DFT results

[hybrid DFT (HSE06)] tetragonal AlAgSiTe₄ (space group I-4, tetragonal), neutral missing Al atom (VAl), 35-atom simulation cell, with respect to the elemental phases (remark: doubtful: it includes the strain energy of another functional's geometry): formation enthalpy = 3.2 eV
[DFT (LDA)] Mn2Pt6Ni (space group Fmmm), (001) surface, 11.6 Å film (remark: not the ground state; doubtful: it includes the strain energy of another functional's geometry): surface formation energy = 2.6 J/m²
[r²SCAN+rVV10] α-V₂Zn₃O₈, Te on the vanadium site (Te_V), sublattice concentration 1/4: net μ_spin per cell = 1 μ_B, maximum atom-resolved spin moment = 0.301 μ_B
[PET-OMAD-S (machine-learned potential)] tetragonal PdV₄S₈ (space group I-4m2, tetragonal), neutral missing S atom (Va_S) (3-fold site), 26-atom simulation cell, with respect to the elemental phases (remark: doubtful: the cell, or its vacuum, may be too small for this result): formation enthalpy = 1.7 eV
[HISS] tetragonal HfScP₂ (space group I4₁/amd, tetragonal), (1 1 0) face, thickness t = 9.2 Å: N(E) within ~0.2 eV of EF = 0.247 states/eV per atom
[DFT-PBEsol] tetragonal Cu₂MgBa₂ (space group P4/mbm, tetragonal), Mn on the Cu site (MnCu), 25% Mn substitution: N(E) within ~0.4 eV of EF = 0.854 states/eV per atom, spin polarisation near the Fermi level = -21.76 %, net μ_spin per cell = 3.611 μ_B, maximum atom-resolved spin moment = 3.809 μ_B
[DFT (r2SCAN)] orthorhombic HgCdAg₄Br₈ (space group Amm2, orthorhombic): mh* (harmonic average over directions) = 0.846 mₑ, energy relative to the composition-weighted average of Ag₂HgBr₄ and Ag₂CdBr₄ in their I-42m forms = -0.002 meV atom⁻¹
[TM] monoclinic RuZr₅ (space group C2/m, monoclinic), (1 0 0) face, thickness t = 5.1 Å: N(E) within ~0.2 eV of EF = 1.420 states/eV per atom
[DD-r²SCANH] trigonal AlRaO₆I (space group P312, trigonal), neutral I self-interstitial (Iᵢ), simulation box of 27 atoms (remark: doubtful: the cell's symmetry or starting geometry may have kept it from a lower structure): computed widest gap in the density of states around EF = 3.269 eV, computed gap between the highest occupied and lowest unoccupied levels = 3.269 eV, net μ_spin per cell = 1 μ_B, maximum atom-resolved spin moment = 0.628 μ_B
[DFT-PBEsol] rhombohedral Sn₂Ge₃Se₂Te₃ (space group R3m, rhombohedral), (11-20) face, thickness t = 6.3 Å: electron affinity (EA) = 4.3 eV
[vdW-DF3-opt2] cubic InTi₃ (space group Pm-3m, cubic), (1 1 1) face, thickness t = 4.7 Å: N(E) within ~0.2 eV of EF = 2.115 states/eV per atom
[DFT (r2SCAN)] hexagonal CrBaS₃ (space group P6₃/mmc, hexagonal), Yb on the Ba site (YbBa), 25% Yb substitution (remark: 4f moments left out): N(E) within ~0.4 eV of EF = 0.569 states/eV per atom, spin polarisation near the Fermi level = 69.64 %, net μ_spin per cell = 9.132 μ_B, maximum atom-resolved spin moment = 2.695 μ_B
[DFT-PBEsol] V3WRu2, (010) film, about 13 Å thick ({110} on the underlying cubic axes), with Fe for the outermost Ru: N(E) within ~0.2 eV of EF = 0.763 states/eV per atom, spin polarisation near the Fermi level = -3.72 %
[DFT (r2SCAN)] tetragonal In₈CuCoPd₂ (space group I4/mmm, tetragonal): E_form = -0.2 eV per atom
[optB88-vdW] monoclinic PdFeSb₄ (space group P2₁/c, monoclinic), (0 0 1) face, thickness t = 12.8 Å: N(E) within ~0.2 eV of EF = 0.549 states/eV per atom
[optPBE-vdW] cubic ZnLi₂Si (space group F-43m, cubic), (1 1 0) face, thickness t = 6.3 Å (remark: doubtful: it includes the strain energy of another functional's geometry): surface formation energy = 0.8 J/m²
[r²SCAN+rVV10] Sc2ZnAl3 (space group P63/mmc), (10-10) surface, 4.6 Å film: computed electronic band gap = 0.0 eV
[hybrid DFT (HSE06)] orthorhombic VCa₂O₄ (space group Pbam, orthorhombic), (0 1 0) face, thickness t = 9.2 Å: valence band maximum below the vacuum level = 4.4 eV
[HSEsol] tetragonal Ti₂Ba₃O₆ (space group I4/mmm, tetragonal), (1 0 1) face, thickness t = 7.8 Å (remark: doubtful: it includes the strain energy of another functional's geometry): surface formation energy = 1.0 J/m²
[hybrid DFT (HSE06)] monoclinic In₂Zn₅Te₆Se₂ (space group Cm, monoclinic): E_form = -0.6 eV per atom
[MACE-MPA-0 (machine-learned potential)] monoclinic RuCuAg₂Co₂ (space group C2/m, monoclinic): E_form = 0.4 eV per atom
[MACE-MPA-0 (machine-learned potential)] Ba6HfO8 (space group Fm-3m), neutral O interstitial, 30-atom cell, from the pure elements: formation enthalpy = -0.6 eV
[DFT-PBEsol] TaV5C4 (space group C2/m), (100) surface, 12.3 Å film: N(E) within ~0.2 eV of EF = 0.842 states/eV per atom
[DFT (r2SCAN)] Zr2ZnN (space group Cmcm), (001) surface, 6.6 Å film: mean nearest-neighbour distance = 2.314 Å, film thickness t from the outermost nuclear positions = 4.678 Å, minimum nearest-neighbour distance = 2.174 Å